DFT results

crystal  symmetry  system  experiment  theory  result
H2N6TiZr6  R3m, #160  -  -  isotropic Eliashberg theory in r²SCAN  isotropic Eliashberg T_c 5.4 K
SrMg2Ag4  I4/mmm  -  -  isotropic Eliashberg theory in r²SCAN  isotropic Eliashberg T_c 0.0 K
Rh2B  P63/mmc  spin-orbit: if heavy  -  isotropic Eliashberg theory in r²SCAN  isotropic Eliashberg T_c 1.2 K
ZrNb2Ge6  C222  -  -  isotropic Eliashberg theory in r²SCAN  isotropic Eliashberg T_c 0.0 K
niobium molybdenum carbide (Nb4Mo2C5)  C2/m, #12  spin-orbit: if heavy  -  isotropic Eliashberg theory in r²SCAN  isotropic Eliashberg T_c 12.4 K
cobalt nickel silicide (CoNi3Si8)  Pm-3m, #221  -  -  isotropic Eliashberg theory in r²SCAN  isotropic Eliashberg T_c 0.0 K
hafnium niobium nitride (Hf4NbN5)  I4/m, #87  -  -  isotropic Eliashberg theory in PBEsol  isotropic Eliashberg T_c 6.3 K
AlB2-type TaB2  P6/mmm  spin-orbit: if heavy  -  Eliashberg theory (on r²SCAN's linear response, with PBEsol's spin-orbit correction)  isotropic Eliashberg T_c 15.0 K; superconducting transition temperature from anisotropic Eliashberg theory in r2SCAN, including any correction for spin-orbit coupling 15.6 K; electron-phonon coupling constant λ 1.14; r2SCAN logarithmically averaged phonon energy ħω_log, with the spin-orbit coupling correction if any 19.0 meV; electronic heat capacity coefficient calculated with r2SCAN, after any correction for spin-orbit interaction 4.65 mJ/(mol K²); intrinsic London penetration depth from r²SCAN, with any correction for spin-orbit coupling 32 nm
niobium boride (Nb2B)  Cmcm, #63  spin-orbit: if heavy  -  isotropic Eliashberg theory in r²SCAN  isotropic Eliashberg T_c 0.6 K
hafnium titanium nitride (HfTiN2)  P4/mmm, #123  spin-orbit: if heavy  -  Eliashberg theory (on r²SCAN's linear response, with PBEsol's spin-orbit correction)  isotropic Eliashberg T_c 15.9 K; superconducting transition temperature from anisotropic Eliashberg theory in r2SCAN, including any correction for spin-orbit coupling 17.7 K; electron-phonon coupling constant λ 1.03; r2SCAN logarithmically averaged phonon energy ħω_log, with the spin-orbit coupling correction if any 22.9 meV; electronic heat capacity coefficient calculated with r2SCAN, after any correction for spin-orbit interaction 7.71 mJ/(mol K²); intrinsic London penetration depth from r²SCAN, with any correction for spin-orbit coupling 36 nm
Li3Pd2CuH9  P-3m1  spin-orbit: if heavy  -  isotropic Eliashberg theory in r²SCAN  isotropic Eliashberg T_c 9.4 K
H2N6Zr7  R-3m, #166  -  -  isotropic Eliashberg theory in r²SCAN  isotropic Eliashberg T_c 0.0 K
P2Rh2RuSiTi3  Amm2, #38  spin-orbit: if heavy  -  isotropic Eliashberg theory in r²SCAN  isotropic Eliashberg T_c 2.0 K
calcium germanide (CaGe)  Cmcm, #63  spin-orbit: if heavy  -  isotropic Eliashberg theory in r²SCAN  isotropic Eliashberg T_c 0.0 K
NiAs-type palladium monotelluride  -  -  superconducting temperature 3.85 K (NiAs type, depends on preparation and exact stoichiometry)  isotropic Eliashberg theory in PBEsol  isotropic Eliashberg T_c 3.0 K
TaNb2Sn intermetallic  Ama2, #40  spin-orbit: if heavy  TaNb2Sn (Pm-3n): superconducting temperature 16.4 K  Eliashberg theory (on r²SCAN's linear response, with PBEsol's spin-orbit correction)  isotropic Eliashberg T_c 16.4 K; superconducting transition temperature from anisotropic Eliashberg theory in r2SCAN, including any correction for spin-orbit coupling 17.4 K; electron-phonon coupling constant λ 1.55; r2SCAN logarithmically averaged phonon energy ħω_log, with the spin-orbit coupling correction if any 12.0 meV; electronic heat capacity coefficient calculated with r2SCAN, after any correction for spin-orbit interaction 28.22 mJ/(mol K²); intrinsic London penetration depth from r²SCAN, with any correction for spin-orbit coupling 97 nm
titanium vanadium carbide (TiVC2)  R-3m, #166  spin-orbit: if heavy  -  isotropic Eliashberg theory in r²SCAN  isotropic Eliashberg T_c 4.8 K
C14 Laves phase Tc2Zr  -  spin-orbit: if heavy  superconducting temperature 7.6 K (C14)  isotropic Eliashberg theory in r²SCAN  isotropic Eliashberg T_c 13.0 K
ScC  Pnma  -  -  isotropic Eliashberg theory in r²SCAN  isotropic Eliashberg T_c 1.0 K
lithium magnesium boride (LiMg2B4)  R-3m, #166  spin-orbit: if heavy  -  isotropic Eliashberg theory in r²SCAN  isotropic Eliashberg T_c 10.6 K
magnesium indium selenide (MgInSe2)  P4/mmm, #123  -  -  isotropic Eliashberg theory in r²SCAN  isotropic Eliashberg T_c 3.0 K
B7C13Ca3  Pmm2, #25  spin-orbit: if heavy  -  isotropic Eliashberg theory in r²SCAN  isotropic Eliashberg T_c 31.1 K
tin arsenide (SnAs2)  Pnnm, #58  spin-orbit: if heavy  -  Eliashberg theory (on r²SCAN's linear response, with PBEsol's spin-orbit correction)  isotropic Eliashberg T_c 0.3 K; superconducting transition temperature from anisotropic Eliashberg theory in r2SCAN, including any correction for spin-orbit coupling 0.4 K; electron-phonon coupling constant λ 0.44; r2SCAN logarithmically averaged phonon energy ħω_log, with the spin-orbit coupling correction if any 10.8 meV; electronic heat capacity coefficient calculated with r2SCAN, after any correction for spin-orbit interaction 3.20 mJ/(mol K²); intrinsic London penetration depth from r²SCAN, with any correction for spin-orbit coupling 62 nm
Sc8O7N  Fm-3m  -  -  isotropic Eliashberg theory in r²SCAN  isotropic Eliashberg T_c 3.8 K